DFT results

individual platinum atom adsorbed on the (110) surface of copper under an equibiaxial compressive strain of 1.5%; transition-state theory on PBEsol with r2SCAN+rVV10's prefactor (remark: not checked against measurements); per-path rate constant for hopping in the lowest-barrier direction at 25 °C 4300 s⁻¹; per-path rate constant for hopping in the lowest-barrier direction at 100 °C 240000 s⁻¹; per-path rate constant for hopping in the lowest-barrier direction at 250 °C 2.2e+07 s⁻¹; per-path rate constant for hopping in the lowest-barrier direction at 400 °C 2.8e+08 s⁻¹
single Ti adatom on the Rh(111) surface; transition-state theory on RPBE with PBEsol's prefactor (remark: the same calculation in r2SCAN+rVV10 missed its lab check on barriers); per-path rate constant for hopping in the lowest-barrier direction at 25 °C 5.2e+07 s⁻¹; per-path rate constant for hopping in the lowest-barrier direction at 100 °C 4.7e+08 s⁻¹; per-path rate constant for hopping in the lowest-barrier direction at 250 °C 5.8e+09 s⁻¹; per-path rate constant for hopping in the lowest-barrier direction at 400 °C 2.3e+10 s⁻¹
Mg monomer on bare TiC(100); transition-state theory on rev-vdW-DF2 with r2SCAN+rVV10's prefactor (remark: the same calculation in r2SCAN+rVV10 missed its lab check on barriers); per-path rate constant for hopping in the lowest-barrier direction at 25 °C 3.3e+08 s⁻¹; per-path rate constant for hopping in the lowest-barrier direction at 100 °C 1.8e+09 s⁻¹; per-path rate constant for hopping in the lowest-barrier direction at 250 °C 1.3e+10 s⁻¹; per-path rate constant for hopping in the lowest-barrier direction at 400 °C 3.9e+10 s⁻¹
single chlorine adatom on bare WC(0001) ending in W; transition-state theory on r2SCAN+rVV10 (remark: this method missed its lab check on barriers); per-path rate constant for hopping in the lowest-barrier direction at 25 °C 0.65 s⁻¹; per-path rate constant for hopping in the lowest-barrier direction at 100 °C 270 s⁻¹; per-path rate constant for hopping in the lowest-barrier direction at 250 °C 260000 s⁻¹; per-path rate constant for hopping in the lowest-barrier direction at 400 °C 1.2e+07 s⁻¹
a single W adatom on Mo(211); transition-state theory on RPBE with r2SCAN+rVV10's prefactor (remark: the same calculation in r2SCAN+rVV10 missed its lab check on barriers; the adatom is metastable, as it's lower once it enters or rearranges the surface); per-path rate constant for hopping in the lowest-barrier direction at 25 °C 33 s⁻¹; per-path rate constant for hopping in the lowest-barrier direction at 100 °C 4800 s⁻¹; per-path rate constant for hopping in the lowest-barrier direction at 250 °C 1.4e+06 s⁻¹; per-path rate constant for hopping in the lowest-barrier direction at 400 °C 3.3e+07 s⁻¹
single Cu adatom on the Os(0001) surface; transition-state theory on RPBE with r2SCAN+rVV10's prefactor (remark: the same calculation in r2SCAN+rVV10 missed its lab check on barriers; only a scale, as the barrier is under 3 kT); per-path rate constant for hopping in the lowest-barrier direction at 250 °C 1.2e+11 s⁻¹; per-path rate constant for hopping in the lowest-barrier direction at 400 °C 2.3e+11 s⁻¹
a single W adatom on bare TiN(111), ending in Ti; transition-state theory on RPBE with rev-vdW-DF2's prefactor (remark: the same calculation in r2SCAN+rVV10 missed its lab check on barriers; the program warned about an electronic state; the slab's magnetism may be an artefact); per-path rate constant for hopping in the lowest-barrier direction at 25 °C 3e+08 s⁻¹; per-path rate constant for hopping in the lowest-barrier direction at 100 °C 1.7e+09 s⁻¹; per-path rate constant for hopping in the lowest-barrier direction at 250 °C 1.3e+10 s⁻¹; per-path rate constant for hopping in the lowest-barrier direction at 400 °C 3.8e+10 s⁻¹
Y/β-Mo2N(001) (single adatom, clean surface); transition-state theory on rev-vdW-DF2 (remark: the same calculation in r2SCAN+rVV10 missed its lab check on barriers); per-path rate constant for hopping in the lowest-barrier direction at 25 °C 68 s⁻¹; per-path rate constant for hopping in the lowest-barrier direction at 100 °C 8100 s⁻¹; per-path rate constant for hopping in the lowest-barrier direction at 250 °C 1.9e+06 s⁻¹; per-path rate constant for hopping in the lowest-barrier direction at 400 °C 3.8e+07 s⁻¹
single Zr adatom on a bare TiO2 anatase (101) slab; transition-state theory on r2SCAN+rVV10 (remark: this method missed its lab check on barriers; the adatom is metastable, as it's lower once it enters or rearranges the surface; the program warned about an electronic state; assumes that the spin changes freely along the path); per-path rate constant for hopping in the lowest-barrier direction at 25 °C 9.4e-21 s⁻¹; per-path rate constant for hopping in the lowest-barrier direction at 100 °C 3.5e-14 s⁻¹; per-path rate constant for hopping in the lowest-barrier direction at 250 °C 1.1e-06 s⁻¹; per-path rate constant for hopping in the lowest-barrier direction at 400 °C 0.016 s⁻¹
a single Co adatom on two layers of pseudomorphic Re on Ru(0001); transition-state theory on RPBE with r2SCAN+rVV10's prefactor (remark: not checked against measurements; the added element's arrangement is assumed); per-path rate constant for hopping in the lowest-barrier direction at 25 °C 8.7e+07 s⁻¹; per-path rate constant for hopping in the lowest-barrier direction at 100 °C 6.9e+08 s⁻¹; per-path rate constant for hopping in the lowest-barrier direction at 250 °C 7.4e+09 s⁻¹; per-path rate constant for hopping in the lowest-barrier direction at 400 °C 2.8e+10 s⁻¹
single Hf adatom on the Au(111) surface; transition-state theory on RPBE with r2SCAN+rVV10's prefactor (remark: the same calculation in r2SCAN+rVV10 missed its lab check on barriers; the adatom is metastable, as it's lower once it enters or rearranges the surface; only a scale, as the barrier is under 3 kT); per-path rate constant for hopping in the lowest-barrier direction at 25 °C 3.7e+11 s⁻¹; per-path rate constant for hopping in the lowest-barrier direction at 100 °C 5.5e+11 s⁻¹; per-path rate constant for hopping in the lowest-barrier direction at 250 °C 8.7e+11 s⁻¹; per-path rate constant for hopping in the lowest-barrier direction at 400 °C 1.1e+12 s⁻¹
individual tantalum atom adsorbed on the (111) surface of aluminum under an equibiaxial compressive strain of 3%; transition-state theory on PBEsol with r2SCAN+rVV10's prefactor (remark: not checked against measurements; the adatom is metastable, as it's lower once it enters or rearranges the surface); per-path rate constant for hopping in the lowest-barrier direction at 25 °C 15 s⁻¹; per-path rate constant for hopping in the lowest-barrier direction at 100 °C 2800 s⁻¹; per-path rate constant for hopping in the lowest-barrier direction at 250 °C 1.1e+06 s⁻¹; per-path rate constant for hopping in the lowest-barrier direction at 400 °C 3.1e+07 s⁻¹
single adatom of Mo on the Pt(111) substrate capped with one pseudomorphic Ru layer; transition-state theory on r2SCAN+rVV10 with PBEsol's prefactor (remark: not checked against measurements; the program warned about an electronic state; the slab's magnetism may be an artefact; the added element's arrangement is assumed); per-path rate constant for hopping in the lowest-barrier direction at 25 °C 540000 s⁻¹; per-path rate constant for hopping in the lowest-barrier direction at 100 °C 1.2e+07 s⁻¹; per-path rate constant for hopping in the lowest-barrier direction at 250 °C 4e+08 s⁻¹; per-path rate constant for hopping in the lowest-barrier direction at 400 °C 2.8e+09 s⁻¹
lone chlorine adatom on monolayer MoTe2; transition-state theory on r2SCAN+rVV10 (remark: this method missed its lab check on barriers); per-path rate constant for hopping in the lowest-barrier direction at 25 °C 2e+10 s⁻¹; per-path rate constant for hopping in the lowest-barrier direction at 100 °C 5.1e+10 s⁻¹
single Ti adatom on the Nb(110) surface; transition-state theory on r2SCAN+rVV10 (remark: this method missed its lab check on barriers; functionals disagree on its spin); per-path rate constant for hopping in the lowest-barrier direction at 25 °C 1.5e+10 s⁻¹; per-path rate constant for hopping in the lowest-barrier direction at 100 °C 3.9e+10 s⁻¹
single H adatom on bare CoSi2(111), ending in a Si-Co-Si trilayer; transition-state theory on rev-vdW-DF2 with r2SCAN+rVV10's prefactor (remark: the same calculation in r2SCAN+rVV10 missed its lab check on barriers); per-path rate constant for hopping in the lowest-barrier direction at 25 °C 50000 s⁻¹; per-path rate constant for hopping in the lowest-barrier direction at 100 °C 2.6e+06 s⁻¹; per-path rate constant for hopping in the lowest-barrier direction at 250 °C 2.4e+08 s⁻¹; per-path rate constant for hopping in the lowest-barrier direction at 400 °C 3e+09 s⁻¹
adsorbed N monomer on clean α-Al2O3(0001); transition-state theory on rev-vdW-DF2 (remark: the same calculation in r2SCAN+rVV10 missed its lab check on barriers; assumes that the spin changes freely along the path; the prefactor is assumed, and may be tenfold off); per-path rate constant for hopping in the lowest-barrier direction at 25 °C 7.9e-08 s⁻¹; per-path rate constant for hopping in the lowest-barrier direction at 100 °C 0.00099 s⁻¹; per-path rate constant for hopping in the lowest-barrier direction at 250 °C 50 s⁻¹; per-path rate constant for hopping in the lowest-barrier direction at 400 °C 22000 s⁻¹
Ni single adatom on one-layer WS2, 1.5% biaxial stretch; transition-state theory on HSE06//r2SCAN+rVV10 with r2SCAN+rVV10's prefactor (remark: the same calculation in r2SCAN+rVV10 missed its lab check on barriers); per-path rate constant for hopping in the lowest-barrier direction at 25 °C 0.083 s⁻¹; per-path rate constant for hopping in the lowest-barrier direction at 100 °C 49 s⁻¹; per-path rate constant for hopping in the lowest-barrier direction at 250 °C 71000 s⁻¹; per-path rate constant for hopping in the lowest-barrier direction at 400 °C 4e+06 s⁻¹
single Si adatom on the Ag(110) surface; transition-state theory on RPBE with r2SCAN+rVV10's prefactor (remark: the same calculation in r2SCAN+rVV10 missed its lab check on barriers); per-path rate constant for hopping in the lowest-barrier direction at 25 °C 1.4e+08 s⁻¹; per-path rate constant for hopping in the lowest-barrier direction at 100 °C 1.1e+09 s⁻¹; per-path rate constant for hopping in the lowest-barrier direction at 250 °C 1.1e+10 s⁻¹; per-path rate constant for hopping in the lowest-barrier direction at 400 °C 4e+10 s⁻¹
single Co adatom on the Re(0001) surface; transition-state theory on r2SCAN+rVV10 (remark: this method missed its lab check on barriers); per-path rate constant for hopping in the lowest-barrier direction at 25 °C 1e+09 s⁻¹; per-path rate constant for hopping in the lowest-barrier direction at 100 °C 5.1e+09 s⁻¹; per-path rate constant for hopping in the lowest-barrier direction at 250 °C 3.2e+10 s⁻¹; per-path rate constant for hopping in the lowest-barrier direction at 400 °C 8.7e+10 s⁻¹
a single Ga adatom on Zn(0001); transition-state theory on RPBE with r2SCAN+rVV10's prefactor (remark: the same calculation in r2SCAN+rVV10 missed its lab check on barriers; only a scale, as the barrier is under 3 kT); per-path rate constant for hopping in the lowest-barrier direction at 25 °C 5.8e+11 s⁻¹; per-path rate constant for hopping in the lowest-barrier direction at 100 °C 6.8e+11 s⁻¹; per-path rate constant for hopping in the lowest-barrier direction at 250 °C 8.1e+11 s⁻¹; per-path rate constant for hopping in the lowest-barrier direction at 400 °C 8.9e+11 s⁻¹
isolated Ta atom on bare Ge(100) with tilted surface dimers in p(2×2) order; transition-state theory on HSE06//r2SCAN+rVV10 with r2SCAN+rVV10's prefactor (remark: the same calculation in r2SCAN+rVV10 missed its lab check on barriers; it lies within the top layers, so is no ordinary adatom; the program warned about an electronic state; assumes that the spin changes freely along the path); per-path rate constant for hopping in the lowest-barrier direction at 25 °C 6.2e-25 s⁻¹; per-path rate constant for hopping in the lowest-barrier direction at 100 °C 1.7e-17 s⁻¹; per-path rate constant for hopping in the lowest-barrier direction at 250 °C 5e-09 s⁻¹; per-path rate constant for hopping in the lowest-barrier direction at 400 °C 0.00025 s⁻¹
a single Ni adatom on graphene under 1.5% of biaxial tension; transition-state theory on rev-vdW-DF2 with r2SCAN+rVV10's prefactor (remark: the same calculation in r2SCAN+rVV10 missed its lab check on barriers); per-path rate constant for hopping in the lowest-barrier direction at 25 °C 5e+08 s⁻¹; per-path rate constant for hopping in the lowest-barrier direction at 100 °C 3e+09 s⁻¹; per-path rate constant for hopping in the lowest-barrier direction at 250 °C 2.4e+10 s⁻¹; per-path rate constant for hopping in the lowest-barrier direction at 400 °C 7.5e+10 s⁻¹
single Sn adatom on the Zr(0001) surface; transition-state theory on r2SCAN+rVV10 with PBEsol's prefactor (remark: this method missed its lab check on barriers; the slab's magnetism may be an artefact); per-path rate constant for hopping in the lowest-barrier direction at 25 °C 1.1e+10 s⁻¹; per-path rate constant for hopping in the lowest-barrier direction at 100 °C 2.9e+10 s⁻¹